Computed values

When an In atom (bonded to 5 O at 2.07 to 2.49 Å) in amorphous In-Zn oxide (In:Zn = 5:1) (defect-free, quenched sample 6) is calculated with LAK on r²SCAN geometries (remark: such values missed their lab check, which had only other elements; a learned potential made the glass), the ¹¹⁵In quadrupolar coupling constant C_Q is 200 MHz. When an In atom (with a share of the trapped electrons; neighbours O at 2.17, 2.17, 2.24, 2.27 and 2.33 Å; H at 2.38 Å; nearest metal In at 3.09 Å; 1.96 Å from the defect) at an O vacancy holding one H (charge -1; as H on metal; the missing O was bonded to 2 In and 2 Ga; nearest metals In at 1.6 Å, In at 2.0 Å, Ga at 2.2 Å, Ga at 3.0 Å and Ga at 3.3 Å) in a-In-Ga-O (cation ratio In:Ga = 2:1) is calculated with LAK on r²SCAN geometries (remark: such values missed their lab check, which had only other elements; a learned potential made the glass; it may ionize in a larger cell; metals trap two of the electrons, and in HSE06 such forms are almost never as stable as charge +1; includes a lasting rearrangement of the glass), the ¹¹⁵In quadrupolar coupling constant C_Q is 166 MHz and the quadrupole asymmetry parameter η is 0.69. When an In atom (bonded to 5 O; to 6 O without the defect; 2.44 Å from the defect) at an O vacancy holding two H (charge 0; as two H on metals; the missing O was bonded to 3 In and 1 Zn; nearest metals In at 2.0 Å, In at 2.1 Å, In at 2.4 Å, Zn at 2.7 Å and In at 3.3 Å) in a-In-Zn-O (cation ratio In:Zn = 2:1) is calculated with HSE06 on r²SCAN geometries (remark: such values missed their lab check, which had only other elements; a learned potential made the glass), the ¹¹⁵In quadrupolar coupling constant C_Q is 260 MHz.